According to HSE06 hybrid DFT, ScZr2N3 (P-3m1) has a V/N of 11.7 Å^3/atom.
At the SOGGA11 level, W2Ti2GeSi7 (P4mm) shows a V/N of 14.7 Å^3/atom.